diamond cubic Si [Fd-3m], N on Si's site next to Sn on Si's site, charge -1, Cs but nearly C3v symmetry, local vibrational mode: the highest of 2
functional: RPBE at r2SCAN's lattice
harmonic frequency calculated in the 64-atom host supercell with one k-point: 646 cm-1